Crystal & System & Theory & Remark & Indium 3d core-level binding energy minus its mean value in the film without defects [eV] \\
\hline
low-density amorphous InGaZnO$_4$ (5.53 g/cm³) & In atom (neighbours O at 2.01, 2.01, 2.03, 2.23 and 2.27 Å; nearest metal In at 3.08 Å), undefected host, quenched structure no. 5 & r2SCAN ΔSCF & not checked against measurements; a learned potential made the glass & -0.13 \\